Calculated properties

scalar-relativistic PBE0 run on pair of neutral F and Cu atoms in vacuum, lowest-energy state found, with respect to the isolated atoms (remark: not checked against measurements) finished: interaction energy ΔE_int at 0.15 Å = 8900.5 eV, interaction energy ΔE_int at 0.2 Å = 5044.3 eV, interaction energy ΔE_int at 0.25 Å = 3157.4 eV, interaction energy ΔE_int at 0.3 Å = 2128.9 eV, interaction energy ΔE_int at 0.35 Å = 1449.2 eV, interaction energy ΔE_int at 0.4 Å = 988.5 eV
scalar-relativistic ωB97M-V run on pair of neutral Mg and Mn atoms in vacuum, lowest-energy state found, with respect to the isolated atoms (remark: not checked against measurements) finished: interaction energy ΔE_int at 2.8 Å = 0.290 eV, interaction energy ΔE_int at 3 Å = 0.125 eV
scalar-relativistic MP2 run on pair of neutral Cs and Pb atoms in vacuum, lowest-energy state found, with respect to the isolated atoms (remark: not checked against measurements) finished: interaction energy ΔE_int at 1 Å = 398.1 eV, interaction energy ΔE_int at 1.1 Å = 259.7 eV
scalar-relativistic r²SCAN run on an isolated pair of neutral Ru and Au atoms, lowest electronic state found, relative to the separate atoms (remark: not checked against measurements) finished: interaction energy ΔE_int at 0.9 Å = 428.5 eV, interaction energy ΔE_int at 1 Å = 261.2 eV, interaction energy ΔE_int at 1.1 Å = 162.5 eV, interaction energy ΔE_int at 1.2 Å = 102.8 eV, interaction energy ΔE_int at 1.3 Å = 65.62 eV, interaction energy ΔE_int at 1.4 Å = 41.55 eV
scalar-relativistic LDA run on pair of neutral Ne and Rb atoms in vacuum, lowest-energy state found, with respect to the isolated atoms (remark: not checked against measurements) finished: interaction energy ΔE_int at 1.1 Å = 44.97 eV, interaction energy ΔE_int at 1.2 Å = 31.51 eV, interaction energy ΔE_int at 1.3 Å = 22.18 eV, interaction energy ΔE_int at 1.4 Å = 15.49 eV, interaction energy ΔE_int at 1.5 Å = 10.68 eV, interaction energy ΔE_int at 1.6 Å = 7.262 eV
scalar-relativistic r²SCAN run on an isolated pair of neutral As and Ag atoms, lowest electronic state found, relative to the separate atoms (remark: not checked against measurements) finished: interaction energy ΔE_int at 1.4 Å = 25.77 eV, interaction energy ΔE_int at 1.5 Å = 15.71 eV, interaction energy ΔE_int at 1.6 Å = 9.240 eV, interaction energy ΔE_int at 1.8 Å = 2.331 eV, interaction energy ΔE_int at 2 Å = -0.503 eV, interaction energy ΔE_int at 2.2 Å = -1.540 eV
scalar-relativistic ωB97M-V run on pair of neutral Tc and Sn atoms in vacuum, lowest-energy state found, with respect to the isolated atoms (remark: not checked against measurements) finished: interaction energy ΔE_int at 1.4 Å = 45.50 eV, interaction energy ΔE_int at 1.5 Å = 30.07 eV, interaction energy ΔE_int at 1.6 Å = 19.19 eV, interaction energy ΔE_int at 1.8 Å = 6.575 eV, interaction energy ΔE_int at 2 Å = 1.070 eV, interaction energy ΔE_int at 2.2 Å = -1.168 eV
scalar-relativistic Hartree-Fock run on pair of neutral He and Ne atoms in vacuum, lowest-energy state found, with respect to the isolated atoms (remark: the same calculation in r2SCAN missed its lab check on noble gases' repulsion below 80 eV) finished: interaction energy ΔE_int at 0.05 Å = 4238.1 eV, interaction energy ΔE_int at 0.07 Å = 2733.2 eV, interaction energy ΔE_int at 0.1 Å = 1661.7 eV, interaction energy ΔE_int at 0.125 Å = 1185.8 eV, interaction energy ΔE_int at 0.15 Å = 880.3 eV, interaction energy ΔE_int at 0.2 Å = 521.0 eV
scalar-relativistic ωB97M-V run on pair of neutral Sc and Co atoms in vacuum, lowest-energy state found, with respect to the isolated atoms (remark: not checked against measurements) finished: interaction energy ΔE_int at 0.5 Å = 1047.8 eV, interaction energy ΔE_int at 0.6 Å = 536.4 eV, interaction energy ΔE_int at 0.7 Å = 284.8 eV, interaction energy ΔE_int at 0.8 Å = 159.3 eV, interaction energy ΔE_int at 0.9 Å = 92.60 eV, interaction energy ΔE_int at 1 Å = 54.20 eV
scalar-relativistic ωB97M-V run on an isolated pair of neutral B and Co atoms, lowest electronic state found, relative to the separate atoms (remark: not checked against measurements) finished: interaction energy ΔE_int at 1.4 Å = -0.993 eV
scalar-relativistic ωB97M-V run on pair of neutral N and Bi atoms in vacuum, lowest-energy state found, with respect to the isolated atoms (remark: not checked against measurements; lacks spin-orbit coupling, which matters here) finished: interaction energy ΔE_int at 1.4 Å = 7.780 eV, interaction energy ΔE_int at 1.5 Å = 2.773 eV, interaction energy ΔE_int at 1.6 Å = -0.158 eV, interaction energy ΔE_int at 1.8 Å = -2.385 eV, interaction energy ΔE_int at 2 Å = -2.402 eV
scalar-relativistic Hartree-Fock run on pair of neutral Zr and Mo atoms in vacuum, lowest-energy state found, with respect to the isolated atoms (remark: not checked against measurements) finished: interaction energy ΔE_int at 1.3 Å = 45.62 eV, interaction energy ΔE_int at 1.4 Å = 28.57 eV, interaction energy ΔE_int at 1.5 Å = 18.08 eV, interaction energy ΔE_int at 1.6 Å = 11.37 eV, interaction energy ΔE_int at 1.8 Å = 4.968 eV, interaction energy ΔE_int at 2 Å = 2.753 eV